Ba₂GaSe(001) (Cmcm), 4.5 Å film by PBEsol => surface energy per unit area 0.54 J/m²
Rh₂NiAl(110) (Fm3̄m), 4.2 Å film by r2SCAN+SOC => surface energy per unit area 2.12 J/m²
Cs₂Cu₂SSe(010) (Amm2), 8.0 Å film by HSE12s (remark: doubtful: it includes the strain energy of another functional's geometry) => surface energy per unit area 0.28 J/m²
HgS (P42/mnm), (001) surface, 12.5 Å film by r2SCAN => surface energy per unit area 0.28 J/m²
Ni3Sn-type La₃Al(0001) (P6₃/mmc), 5.4 Å film by HSE06 (remark: doubtful: it includes the strain energy of another functional's geometry) => surface energy per unit area 0.80 J/m²
InAu₂SnBi(010) (C2/m), 8.9 Å film by HSE06 (remark: doubtful: it includes the strain energy of another functional's geometry) => surface energy per unit area 0.47 J/m²
Zr₃NbAl₂C₂(112̄0) (P3m1), 8.1 Å film by PET-OMAD-S (machine-learned potential) => surface energy per unit area 2.16 J/m²
AgSn₂Sb(112̄0) (R3̄m), 6.3 Å film by r2SCAN (remark: doubtful: the cell's symmetry or starting geometry may have kept it from a lower structure) => surface energy per unit area 0.49 J/m²
YTlSeTe(112̄0) (P6̄m2), 10.5 Å film by HSE06 => surface energy per unit area 0.47 J/m²
CoNiAs(110) (F4̄3m), 3.8 Å film by r2SCAN => surface energy per unit area 1.48 J/m²
CoNiInSb(100) (P2₁), 4.9 Å film by r2SCAN => surface energy per unit area 0.51 J/m²
CoNi(001) (C2/m), 11.3 Å film by MEAM (force field) => surface energy per unit area 1.83 J/m²